Simulation summary

[r2SCAN + Boltzmann transport with a constant mean free path] Nb2CAs MAX phase (space group P63/mmc, no. 194), crystal structure from r2SCAN (remark: this method missed its lab check): ordinary weak-field Hall coefficient at 295 K (negative if electron-like) (field along a) = -0.370 ×10⁻¹⁰ m³/C, ordinary weak-field Hall coefficient at 295 K (negative if electron-like) (field along c) = -1.98 ×10⁻¹⁰ m³/C, ordinary weak-field Hall coefficient at 295 K (negative if electron-like) (averaged over directions) = -0.907 ×10⁻¹⁰ m³/C
[LAK + Boltzmann transport with a constant mean free path] RuSc2Si2 (space group C2/m, no. 12), r²SCAN geometry, b < c < a setting (remark: the same calculation in r2SCAN missed its lab check; a component's sign depends on the scattering that is assumed; so anisotropic that a polycrystal's value can lie far from the mean): ordinary weak-field Hall coefficient at 295 K (negative if electron-like) (averaged over directions) = 1.81 ×10⁻¹⁰ m³/C
[HSE06 + Boltzmann transport with a constant relaxation time] CoMo2B2 (space group Immm, no. 71), r2SCAN-relaxed structure, a < b < c (remark: the same calculation in r2SCAN missed its lab check on Hall coefficients for a constant mean free path): ordinary weak-field Hall coefficient at 295 K (negative if electron-like) (field along a) = 0.660 ×10⁻¹⁰ m³/C, ordinary weak-field Hall coefficient at 295 K (negative if electron-like) (field along b) = -1.14 ×10⁻¹⁰ m³/C, ordinary weak-field Hall coefficient at 295 K (negative if electron-like) (field along c) = 2.54 ×10⁻¹⁰ m³/C, ordinary weak-field Hall coefficient at 295 K (negative if electron-like) (averaged over directions) = 0.689 ×10⁻¹⁰ m³/C
[r2SCAN + spin-orbit coupling + Boltzmann transport with a constant relaxation time] Pd5B2 (space group C2/c, no. 15), r²SCAN geometry, b < c < a setting (remark: the same calculation in r2SCAN missed its lab check on Hall coefficients for a constant mean free path; a component's sign depends on the scattering that is assumed): ordinary weak-field Hall coefficient at 295 K (negative if electron-like) (averaged over directions) = 1.68 ×10⁻¹⁰ m³/C
[LAK + Boltzmann transport with a constant mean free path] CuZr5Sb3 (space group P63/mcm, no. 193), crystal structure from r2SCAN (remark: the same calculation in r2SCAN missed its lab check; so anisotropic that a polycrystal's value can lie far from the mean): ordinary weak-field Hall coefficient at 295 K (negative if electron-like) (field along a) = 4.62 ×10⁻¹⁰ m³/C, ordinary weak-field Hall coefficient at 295 K (negative if electron-like) (field along c) = -21.3 ×10⁻¹⁰ m³/C, ordinary weak-field Hall coefficient at 295 K (negative if electron-like) (averaged over directions) = -4.00 ×10⁻¹⁰ m³/C
[r2SCAN + spin-orbit coupling + Boltzmann transport with a constant mean free path] Sn2Ga3Ni5 (space group Cmcm, no. 63), r²SCAN meta-GGA geometry, axes labelled b, c, a from longest to shortest (remark: the same calculation in r2SCAN missed its lab check; so anisotropic that a polycrystal's value can lie far from the mean): ordinary weak-field Hall coefficient at 295 K (negative if electron-like) (field along a) = 3.17 ×10⁻¹⁰ m³/C, ordinary weak-field Hall coefficient at 295 K (negative if electron-like) (field along b) = 0.035 ×10⁻¹⁰ m³/C, ordinary weak-field Hall coefficient at 295 K (negative if electron-like) (field along c) = 0.246 ×10⁻¹⁰ m³/C, ordinary weak-field Hall coefficient at 295 K (negative if electron-like) (averaged over directions) = 1.15 ×10⁻¹⁰ m³/C
[r2SCAN + spin-orbit coupling + Boltzmann transport with a constant relaxation time] Sn2IrCa (space group Cmcm, no. 63), r²SCAN meta-GGA geometry, axes labelled b, c, a from longest to shortest (remark: the same calculation in r2SCAN missed its lab check on Hall coefficients for a constant mean free path): ordinary weak-field Hall coefficient at 295 K (negative if electron-like) (field along a) = 5.52 ×10⁻¹⁰ m³/C, ordinary weak-field Hall coefficient at 295 K (negative if electron-like) (field along b) = 6.77 ×10⁻¹⁰ m³/C, ordinary weak-field Hall coefficient at 295 K (negative if electron-like) (field along c) = 3.70 ×10⁻¹⁰ m³/C, ordinary weak-field Hall coefficient at 295 K (negative if electron-like) (averaged over directions) = 5.33 ×10⁻¹⁰ m³/C
[r2SCAN + spin-orbit coupling + Boltzmann transport with a constant mean free path] CaIrIn4 (space group Pmma), r2SCAN structure, axes b < c < a (remark: the same calculation in r2SCAN missed its lab check): ordinary weak-field Hall coefficient at 295 K (negative if electron-like) (field along a) = 8.16 ×10⁻¹⁰ m³/C, ordinary weak-field Hall coefficient at 295 K (negative if electron-like) (field along b) = -0.854 ×10⁻¹⁰ m³/C, ordinary weak-field Hall coefficient at 295 K (negative if electron-like) (field along c) = 10.2 ×10⁻¹⁰ m³/C, ordinary weak-field Hall coefficient at 295 K (negative if electron-like) (averaged over directions) = 5.85 ×10⁻¹⁰ m³/C
[HSE06 + Boltzmann transport with a constant relaxation time] GeNb3S6 (space group P63/mcm, no. 193), crystal structure from r2SCAN (remark: the same calculation in r2SCAN missed its lab check on Hall coefficients for a constant mean free path; so anisotropic that a polycrystal's value can lie far from the mean): ordinary weak-field Hall coefficient at 295 K (negative if electron-like) (field along a) = 6.90 ×10⁻¹⁰ m³/C, ordinary weak-field Hall coefficient at 295 K (negative if electron-like) (field along c) = 13.1 ×10⁻¹⁰ m³/C, ordinary weak-field Hall coefficient at 295 K (negative if electron-like) (averaged over directions) = 8.97 ×10⁻¹⁰ m³/C
[r2SCAN + spin-orbit coupling + Boltzmann transport with a constant mean free path] α-gallium, r²SCAN meta-GGA geometry, axes labelled b, c, a from longest to shortest (remark: the same calculation in r2SCAN missed its lab check; a component's sign depends on the scattering that is assumed; so anisotropic that a polycrystal's value can lie far from the mean): ordinary weak-field Hall coefficient at 295 K (negative if electron-like) (field along a) = -1.14 ×10⁻¹⁰ m³/C, ordinary weak-field Hall coefficient at 295 K (negative if electron-like) (field along b) = 2.34 ×10⁻¹⁰ m³/C, ordinary weak-field Hall coefficient at 295 K (negative if electron-like) (field along c) = -2.26 ×10⁻¹⁰ m³/C, ordinary weak-field Hall coefficient at 295 K (negative if electron-like) (averaged over directions) = -0.352 ×10⁻¹⁰ m³/C
[r2SCAN + Boltzmann transport with a constant mean free path] CuTiSi (space group Pnma, no. 62), crystal structure from r2SCAN, cell edges b, a, c in order of increasing length (remark: this method missed its lab check): ordinary weak-field Hall coefficient at 295 K (negative if electron-like) (field along a) = 1.73 ×10⁻¹⁰ m³/C, ordinary weak-field Hall coefficient at 295 K (negative if electron-like) (field along b) = 5.38 ×10⁻¹⁰ m³/C, ordinary weak-field Hall coefficient at 295 K (negative if electron-like) (field along c) = 1.23 ×10⁻¹⁰ m³/C, ordinary weak-field Hall coefficient at 295 K (negative if electron-like) (averaged over directions) = 2.78 ×10⁻¹⁰ m³/C
[r2SCAN + Boltzmann transport with a constant relaxation time] RuLaSi (space group P4/nmm, no. 129), crystal structure from r2SCAN (remark: this method missed its lab check on Hall coefficients for a constant mean free path; a component's sign depends on the scattering that is assumed): ordinary weak-field Hall coefficient at 295 K (negative if electron-like) (field along a) = -1.04 ×10⁻¹⁰ m³/C, ordinary weak-field Hall coefficient at 295 K (negative if electron-like) (field along c) = 2.27 ×10⁻¹⁰ m³/C, ordinary weak-field Hall coefficient at 295 K (negative if electron-like) (averaged over directions) = 0.065 ×10⁻¹⁰ m³/C
[HSE06 + Boltzmann transport with a constant mean free path] CrB4 (space group Immm), r2SCAN structure, axes a < b < c (remark: the same calculation in r2SCAN missed its lab check; the lattice has imaginary phonons at 295 K in one or more functionals; so anisotropic that a polycrystal's value can lie far from the mean): ordinary weak-field Hall coefficient at 295 K (negative if electron-like) (field along a) = 17.9 ×10⁻¹⁰ m³/C, ordinary weak-field Hall coefficient at 295 K (negative if electron-like) (field along b) = -0.889 ×10⁻¹⁰ m³/C, ordinary weak-field Hall coefficient at 295 K (negative if electron-like) (field along c) = -43.5 ×10⁻¹⁰ m³/C, ordinary weak-field Hall coefficient at 295 K (negative if electron-like) (averaged over directions) = -8.82 ×10⁻¹⁰ m³/C
[HSE06 + Boltzmann transport with a constant mean free path] π-Al9FeMg3Si5, crystal structure from r2SCAN (remark: the same calculation in r2SCAN missed its lab check): ordinary weak-field Hall coefficient at 295 K (negative if electron-like) (field along a) = 0.234 ×10⁻¹⁰ m³/C, ordinary weak-field Hall coefficient at 295 K (negative if electron-like) (field along c) = -8.65 ×10⁻¹⁰ m³/C, ordinary weak-field Hall coefficient at 295 K (negative if electron-like) (averaged over directions) = -2.73 ×10⁻¹⁰ m³/C
[HSE06 + Boltzmann transport with a constant relaxation time] PtYSi (space group Pnma, no. 62), crystal structure from r2SCAN, cell edges b, a, c in order of increasing length (remark: the same calculation in r2SCAN missed its lab check on Hall coefficients for a constant mean free path; a component's sign depends on the scattering that is assumed; so anisotropic that a polycrystal's value can lie far from the mean): ordinary weak-field Hall coefficient at 295 K (negative if electron-like) (field along a) = 6.42 ×10⁻¹⁰ m³/C, ordinary weak-field Hall coefficient at 295 K (negative if electron-like) (field along b) = 0.412 ×10⁻¹⁰ m³/C, ordinary weak-field Hall coefficient at 295 K (negative if electron-like) (field along c) = 3.76 ×10⁻¹⁰ m³/C, ordinary weak-field Hall coefficient at 295 K (negative if electron-like) (averaged over directions) = 3.53 ×10⁻¹⁰ m³/C
[r2SCAN + spin-orbit coupling + Boltzmann transport with a constant mean free path] Ni4LuB (space group P6/mmm, no. 191), crystal structure from r2SCAN (remark: the same calculation in r2SCAN missed its lab check; a component's sign depends on the scattering that is assumed; so anisotropic that a polycrystal's value can lie far from the mean): ordinary weak-field Hall coefficient at 295 K (negative if electron-like) (field along a) = -0.060 ×10⁻¹⁰ m³/C, ordinary weak-field Hall coefficient at 295 K (negative if electron-like) (field along c) = 0.764 ×10⁻¹⁰ m³/C, ordinary weak-field Hall coefficient at 295 K (negative if electron-like) (averaged over directions) = 0.215 ×10⁻¹⁰ m³/C
[HSE06 + Boltzmann transport with a constant relaxation time] LiRuIn2 (space group Fm-3m), r2SCAN structure (remark: the same calculation in r2SCAN missed its lab check on Hall coefficients for a constant mean free path; the mean Hall coefficient's sign depends on the scattering that is assumed): ordinary weak-field Hall coefficient at 295 K (negative if electron-like) = 0.642 ×10⁻¹⁰ m³/C
[LAK + Boltzmann transport with a constant relaxation time] La3Ru8B6 (space group Fmmm), r2SCAN structure, axes a < b < c (remark: the same calculation in r2SCAN missed its lab check on Hall coefficients for a constant mean free path; a component's sign depends on the scattering that is assumed): ordinary weak-field Hall coefficient at 295 K (negative if electron-like) (field along a) = 0.626 ×10⁻¹⁰ m³/C, ordinary weak-field Hall coefficient at 295 K (negative if electron-like) (field along b) = 1.82 ×10⁻¹⁰ m³/C, ordinary weak-field Hall coefficient at 295 K (negative if electron-like) (field along c) = -1.95 ×10⁻¹⁰ m³/C, ordinary weak-field Hall coefficient at 295 K (negative if electron-like) (averaged over directions) = 0.163 ×10⁻¹⁰ m³/C
[HSE06 + Boltzmann transport with a constant relaxation time] RuHfSi (space group P-62m, no. 189), crystal structure from r2SCAN (remark: the same calculation in r2SCAN missed its lab check on Hall coefficients for a constant mean free path; so anisotropic that a polycrystal's value can lie far from the mean): ordinary weak-field Hall coefficient at 295 K (negative if electron-like) (field along a) = -0.741 ×10⁻¹⁰ m³/C, ordinary weak-field Hall coefficient at 295 K (negative if electron-like) (field along c) = -9.83 ×10⁻¹⁰ m³/C, ordinary weak-field Hall coefficient at 295 K (negative if electron-like) (averaged over directions) = -3.77 ×10⁻¹⁰ m³/C
[HSE06 + Boltzmann transport with a constant mean free path] antiperovskite InNi3N, crystal structure from r2SCAN (remark: the same calculation in r2SCAN missed its lab check): ordinary weak-field Hall coefficient at 295 K (negative if electron-like) = 6.67 ×10⁻¹⁰ m³/C
[HSE06 + Boltzmann transport with a constant relaxation time] GaPd5As (space group P4/mmm, no. 123), crystal structure from r2SCAN (remark: the same calculation in r2SCAN missed its lab check on Hall coefficients for a constant mean free path): ordinary weak-field Hall coefficient at 295 K (negative if electron-like) (field along a) = 6.18 ×10⁻¹⁰ m³/C, ordinary weak-field Hall coefficient at 295 K (negative if electron-like) (field along c) = 1.35 ×10⁻¹⁰ m³/C, ordinary weak-field Hall coefficient at 295 K (negative if electron-like) (averaged over directions) = 4.57 ×10⁻¹⁰ m³/C
[PBEsol + Boltzmann transport with a constant relaxation time] Zr2Sb (space group I4/mmm, no. 139), crystal structure from r2SCAN (remark: the same calculation in r2SCAN missed its lab check on Hall coefficients for a constant mean free path; so anisotropic that a polycrystal's value can lie far from the mean): ordinary weak-field Hall coefficient at 295 K (negative if electron-like) (field along a) = 7.64 ×10⁻¹⁰ m³/C, ordinary weak-field Hall coefficient at 295 K (negative if electron-like) (field along c) = 0.429 ×10⁻¹⁰ m³/C, ordinary weak-field Hall coefficient at 295 K (negative if electron-like) (averaged over directions) = 5.24 ×10⁻¹⁰ m³/C
[LAK + Boltzmann transport with a constant relaxation time] 1H-AlCaSi, crystal structure from r2SCAN (remark: the same calculation in r2SCAN missed its lab check on Hall coefficients for a constant mean free path; the mean Hall coefficient's sign depends on the scattering that is assumed): ordinary weak-field Hall coefficient at 295 K (negative if electron-like) (field along a) = 0.695 ×10⁻¹⁰ m³/C, ordinary weak-field Hall coefficient at 295 K (negative if electron-like) (field along c) = 0.235 ×10⁻¹⁰ m³/C, ordinary weak-field Hall coefficient at 295 K (negative if electron-like) (averaged over directions) = 0.542 ×10⁻¹⁰ m³/C
[PBEsol + Boltzmann transport with a constant relaxation time] Chevrel-phase Mo6LuSe8, crystal structure from r2SCAN (remark: the same calculation in r2SCAN missed its lab check on Hall coefficients for a constant mean free path; the mean Hall coefficient's sign depends on the scattering that is assumed; so anisotropic that a polycrystal's value can lie far from the mean): ordinary weak-field Hall coefficient at 295 K (negative if electron-like) (field along a) = 12.1 ×10⁻¹⁰ m³/C, ordinary weak-field Hall coefficient at 295 K (negative if electron-like) (field along c) = 14.1 ×10⁻¹⁰ m³/C, ordinary weak-field Hall coefficient at 295 K (negative if electron-like) (averaged over directions) = 12.8 ×10⁻¹⁰ m³/C
[HSE06 + Boltzmann transport with a constant relaxation time] Ni12K2As7 (space group P-6, no. 174), crystal structure from r2SCAN (remark: the same calculation in r2SCAN missed its lab check on Hall coefficients for a constant mean free path; the mean Hall coefficient's sign depends on the scattering that is assumed; so anisotropic that a polycrystal's value can lie far from the mean): ordinary weak-field Hall coefficient at 295 K (negative if electron-like) (field along a) = -2.68 ×10⁻¹⁰ m³/C, ordinary weak-field Hall coefficient at 295 K (negative if electron-like) (field along c) = 7.98 ×10⁻¹⁰ m³/C, ordinary weak-field Hall coefficient at 295 K (negative if electron-like) (averaged over directions) = 0.873 ×10⁻¹⁰ m³/C
[r2SCAN + Boltzmann transport with a constant mean free path] Ga9Pt2Y3 (space group Immm, no. 71), r2SCAN-relaxed structure, a < b < c (remark: this method missed its lab check; a component's sign depends on the scattering that is assumed; so anisotropic that a polycrystal's value can lie far from the mean): ordinary weak-field Hall coefficient at 295 K (negative if electron-like) (field along a) = 3.90 ×10⁻¹⁰ m³/C, ordinary weak-field Hall coefficient at 295 K (negative if electron-like) (field along b) = 1.56 ×10⁻¹⁰ m³/C, ordinary weak-field Hall coefficient at 295 K (negative if electron-like) (field along c) = -0.896 ×10⁻¹⁰ m³/C, ordinary weak-field Hall coefficient at 295 K (negative if electron-like) (averaged over directions) = 1.52 ×10⁻¹⁰ m³/C
[LAK + Boltzmann transport with a constant mean free path] ZrRu3C (space group Pm-3m), r2SCAN structure (remark: the same calculation in r2SCAN missed its lab check; the mean Hall coefficient's sign depends on the scattering that is assumed): ordinary weak-field Hall coefficient at 295 K (negative if electron-like) = -0.360 ×10⁻¹⁰ m³/C
[r2SCAN + Boltzmann transport with a constant relaxation time] ZnRhLa (space group Pnma, no. 62), crystal structure from r2SCAN, cell edges b, a, c in order of increasing length (remark: this method missed its lab check on Hall coefficients for a constant mean free path; a component's sign depends on the scattering that is assumed; so anisotropic that a polycrystal's value can lie far from the mean): ordinary weak-field Hall coefficient at 295 K (negative if electron-like) (field along a) = -7.15 ×10⁻¹⁰ m³/C, ordinary weak-field Hall coefficient at 295 K (negative if electron-like) (field along b) = -3.49 ×10⁻¹⁰ m³/C, ordinary weak-field Hall coefficient at 295 K (negative if electron-like) (field along c) = 0.247 ×10⁻¹⁰ m³/C, ordinary weak-field Hall coefficient at 295 K (negative if electron-like) (averaged over directions) = -3.47 ×10⁻¹⁰ m³/C
[LAK + Boltzmann transport with a constant mean free path] L21 InCu2Lu, crystal structure from r2SCAN (remark: the same calculation in r2SCAN missed its lab check; the mean Hall coefficient's sign depends on the scattering that is assumed): ordinary weak-field Hall coefficient at 295 K (negative if electron-like) = 1.53 ×10⁻¹⁰ m³/C
[r2SCAN + Boltzmann transport with electron-phonon scattering] CoTe2 (space group P-3m1) (remark: this method missed its lab check on Hall coefficients for a constant mean free path; without dispersion, so weakly bound layers or chains may lie too far apart; so anisotropic that a polycrystal's value can lie far from the mean): ordinary weak-field Hall coefficient at 295 K (negative if electron-like) (field along a) = 1.61 ×10⁻¹⁰ m³/C, ordinary weak-field Hall coefficient at 295 K (negative if electron-like) (field along c) = 0.984 ×10⁻¹⁰ m³/C, ordinary weak-field Hall coefficient at 295 K (negative if electron-like) (averaged over directions) = 1.41 ×10⁻¹⁰ m³/C, phonon-limited Hall mobility at 295 K (from the means over directions) = 5.3 cm²/(V s)
[r2SCAN + spin-orbit coupling + Boltzmann transport with a constant relaxation time] Ga2RuLi (space group Fm-3m, no. 225), crystal structure from r2SCAN (remark: the same calculation in r2SCAN missed its lab check on Hall coefficients for a constant mean free path; the mean Hall coefficient's sign depends on the scattering that is assumed): ordinary weak-field Hall coefficient at 295 K (negative if electron-like) = 0.525 ×10⁻¹⁰ m³/C
[r2SCAN + spin-orbit coupling + Boltzmann transport with a constant mean free path] La5RuPb3 (space group P63/mcm), r2SCAN structure (remark: the same calculation in r2SCAN missed its lab check; the mean Hall coefficient's sign depends on the scattering that is assumed; so anisotropic that a polycrystal's value can lie far from the mean): ordinary weak-field Hall coefficient at 295 K (negative if electron-like) (field along a) = -1.32 ×10⁻¹⁰ m³/C, ordinary weak-field Hall coefficient at 295 K (negative if electron-like) (field along c) = -14.3 ×10⁻¹⁰ m³/C, ordinary weak-field Hall coefficient at 295 K (negative if electron-like) (averaged over directions) = -5.66 ×10⁻¹⁰ m³/C